Computed values

formula, symmetry, case, functional, remark, result, experiment
CsCuAs, C2/m, "(010) surface, 4.1 Å film", LDA, -, ionization energy 2.91 eV, -
MgSn2O3, Pmmn, -, rVV10, -, hole mass (harmonic mean over directions) 0.804 m_e, -
In3Ga2P4As, I-4m2, "Zn at the In position (Zn_In) (next to 2 As and 2 P), 1 in 9", r2SCAN+rVV10, -, substitution energy 0.60 eV, -
PtNi5, P4/mmm, "(110)-oriented surface, 5.5 Å film", HSE06, "doubtful: the run may have ended in a false, metastable or unconverged electronic or spin state", work function 4.40 eV, -
SrZn2F6, C2/m, "(010) surface, 4.0 Å film", r²SCAN, -, ionization energy 8.05 eV, -
InGa4As4Sb, Cm, "(010)-oriented surface, 6.2 Å film", r²SCAN, -, electron affinity 4.61 eV, -
Ba2CaPd3O6, Fmmm, "Cu at the Pd position (Cu_Pd) (site 2 of 2), 1 in 6", N12, -, calculated gap between filled and empty levels 0.685 eV, -
Hf3Ti2C5, Immm, -, r²SCAN, -, density of states within about 0.2 eV of the Fermi level 0.125 states/eV per atom, -
YNbN2, Pnma, "neutral vacant N site (Va_N) (next to 2 Nb), 32-atom cell", r²SCAN, -, largest shift of a host atom 0.190 Å, -
γ-trititanium pentoxide, -, -, r2SCAN+rVV10, "doubtful: the average over energy may be far from the value at the Fermi level itself, and can even change the other way", density of states within about 0.4 eV of the Fermi level 0.659 states/eV per atom, -
CuInSTe, Cc, "Sb at the Te position (Sb_Te), 1 in 8", PET-OMat-S (machine-learned potential), -, substitution energy 0.84 eV, -
Cd2Si2Sb3As, C2, -, HSE06, -, shear modulus (Hill average) 28.76 GPa; Young's modulus (Hill average) 73.59 GPa; energy of mixing from CdSiAs2 and CdSiSb2 in the I-42d structure 12.80 meV/atom; Poisson's ratio (Hill average) 0.279; longitudinal speed of sound in a polycrystal 4.231 km/s; transverse speed of sound in a polycrystal 2.341 km/s, -
L12 YPd3, -, "(111)-oriented surface, 7.0 Å film", HSE06, -, calculated band gap 0.00 eV, "bulk YPd3 (Pm-3m): band gap = 0 eV (a metal, no gap)"
Ba2OsRhO6, R-3, -, r²SCAN, -, volume 13.2 Å³/atom, -
CsNaTe, P4/nmm, "(100)-oriented surface, 10.5 Å film", HSE06, -, calculated smallest direct gap 2.590 eV, -
Sc4PtZn2Ga, R-3m, "neutral Sc antisite on the Zn site (Sc_Zn), 32-atom cell", PBEsol, -, density of states within about 0.4 eV of the Fermi level 0.769 states/eV per atom, -